First-principles data

hydroxylated anatase TiO<sub>2</sub>(001) surface (4.7 terminal OH/nm²), C atom (in C4H13N2Si; bonded to 3 H and N; 4.1 Å above the adsorbate-free surface's top heavy atom; one of 3 alike) of the adsorbed product of the step O-H* + SiH(NMe2)3 → O-SiH(NMe2)2* + HNMe2, adsorbed at a surface density of 0.78 × 10¹⁴ per cm²; r2SCAN ΔSCF on r2SCAN+rVV10 geometries (remark: its lab check passed, but had no case like this; the real surface's full reconstruction is left out; the product may have lower forms); BE(C 1s) relative to E<sub>vac</sub> of the surface prior to adsorption (single-line experimental calibration) 291.43 eV
fluorinated m-HfO<sub>2</sub>(001) with 7.6 bridging F/nm², C atom (bonded to H and 3 F) of intact adsorbed CHF3, adsorbed at a surface density of 0.95 × 10¹⁴ per cm²; PBEsol ΔSCF on r2SCAN+rVV10 geometries (remark: its lab check passed, but had no case like this; one of several forms of this termination; the surface is metastable, as it has a lower form; less sure, as electrons probably drifted into a level that the hole pulls down); BE(C 1s) relative to E<sub>vac</sub> of the surface prior to adsorption (single-line experimental calibration) 297.91 eV
adsorbate-free Cu(111), C atom (bonded to 2 C and Co, and to Cu of the surface) of intact adsorbed dicobalt hexacarbonyl tert-butylacetylene, adsorbed at a surface density of 0.67 × 10¹⁴ per cm²; PBEsol ΔSCF on r2SCAN+rVV10 geometries (remark: its lab check passed, but had no case like this; partly dissociated, with a bond stretched by over 18%); C 1s core-level binding energy relative to E<sub>F</sub> (calibrated against one experimental peak) 283.54 eV
amorphous SiO<sub>2</sub> surface with OSiMe3 and OH densities of 2.1 and 2.1 nm⁻², respectively, surface C atom (bonded to 3 H, and to C of the adsorbate; 1.0 Å above the adsorbate-free surface's top heavy atom) beside reacted EtCOOH (turned into C4H9O2 (with CH3 from the slab, on Si)), adsorbed at a surface density of 0.69 × 10¹⁴ per cm²; HSE06 ΔSCF on r2SCAN+rVV10 geometries (remark: its lab check passed, but had no case like this; one small patch, and a learned potential made the glass; the surface is metastable, as it has a lower form; other products may be lower); BE(C 1s) relative to E<sub>vac</sub> of the surface prior to adsorption (single-line experimental calibration) 289.69 eV
clean β-Si<sub>3</sub>N<sub>4</sub>(0001) slab, C atom (bonded to 3 H and N; one of 6 alike) of intact adsorbed HfCp(NMe2)3, adsorbed at a surface density of 0.67 × 10¹⁴ per cm²; HSE06 ΔSCF on r2SCAN+rVV10 geometries (remark: its lab check passed, but had no case like this; the surface is metastable, as it has a lower form; partly dissociated, with a bond stretched by over 18%; at best metastable, as a reacted form is lower); BE(C 1s) relative to E<sub>vac</sub> of the surface prior to adsorption (single-line experimental calibration) 291.16 eV
hydroxylated monoclinic ZrO2(001), with 7.5 bridging OH per nm², C atom (in C7H12HfNO; bonded to 3 H and N; one of 2 alike) of the adsorbed product of the step O-Hf(C5H5)(NMe2)2* + H2O → O-Hf(C5H5)(NMe2)(OH)* + HNMe2 (earlier: HfCp(NMe2)3 binds at O-H and loses NMe2 as HNMe2), coverage 0.93 per nm²; HSE06 ΔSCF on r2SCAN+rVV10 geometries (remark: its lab check passed, but had no case like this; the product may have lower forms); BE(C 1s) relative to E<sub>vac</sub> of the surface prior to adsorption (single-line experimental calibration) 290.32 eV
Ru(0001) with one hcp-bound O atom per four top-layer Ru atoms (2×2 periodicity), C atom (bonded to 2 H, C and Si) of intact adsorbed (3-aminopropyl)triethoxysilane, adsorbed at a surface density of 0.57 × 10¹⁴ per cm²; PBEsol ΔSCF on r2SCAN+rVV10 geometries (remark: its lab check passed, but had no case like this); C 1s core-level binding energy relative to E<sub>F</sub> (calibrated against one experimental peak) 284.82 eV
O(2×1)/Mo(110) with threefold-hollow adsorption at θ_O = 0.5, C atom (in C11H19O2; bonded to O and 2 C; one of 2 alike) of reacted 2,2,6,6-tetramethyl-3,5-heptanedione (enol) (split into C11H19O2 (on Mo) and H (on O)), adsorbed at a surface density of 0.55 × 10¹⁴ per cm²; r2SCAN ΔSCF on r2SCAN+rVV10 geometries (remark: its lab check passed, but had no case like this; other products may be lower); C 1s core-level binding energy relative to E<sub>F</sub> (calibrated against one experimental peak) 285.53 eV
a-Al<sub>2</sub>O<sub>3</sub> functionalized with OH at 7.2 groups/nm², C atom (bonded to 3 H and C; one of 6 alike) of intact adsorbed Mo(NtBu)2(NMe2)2, adsorbed at a surface density of 0.45 × 10¹⁴ per cm²; HSE06 ΔSCF on r2SCAN+rVV10 geometries (remark: its lab check passed, but had no case like this; one small patch, and a learned potential made the glass; the surface is metastable, as it has a lower form; at best metastable, as a reacted form is lower; a bond of the surface opens); BE(C 1s) relative to E<sub>vac</sub> of the surface prior to adsorption (single-line experimental calibration) 290.26 eV
clean Si(100)-p(2×2) with buckled dimers, C atom (bonded to 3 H and C; one of 4 alike) of intact adsorbed Hf(NEtMe)4, adsorbed at a surface density of 0.42 × 10¹⁴ per cm²; HSE06 ΔSCF on r2SCAN+rVV10 geometries (remark: its lab check passed, but had no case like this); BE(C 1s) relative to E<sub>vac</sub> of the surface prior to adsorption (single-line experimental calibration) 290.26 eV
clean (10-10)-oriented GaN surface, C atom (bonded to 3 H and N; one of 8 alike) of intact adsorbed Ti(NMe2)4, adsorbed at a surface density of 1.01 × 10¹⁴ per cm²; HSE06 ΔSCF on r2SCAN+rVV10 geometries (remark: its lab check passed, but had no case like this; partly dissociated, with a bond stretched by over 18%); BE(C 1s) relative to E<sub>vac</sub> of the surface prior to adsorption (single-line experimental calibration) 290.64 eV
Ir(111) slab with a p(2×2) array of O adatoms in threefold fcc positions (¼ monolayer), C atom (bonded to O and Co, and to Ir of the surface; one of 2 alike) of intact adsorbed dicobalt hexacarbonyl tert-butylacetylene, adsorbed at a surface density of 0.98 × 10¹⁴ per cm²; r2SCAN ΔSCF on r2SCAN+rVV10 geometries (remark: its lab check passed, but had no case like this; at best metastable, as a reacted form is lower); C 1s core-level binding energy relative to E<sub>F</sub> (calibrated against one experimental peak) 285.69 eV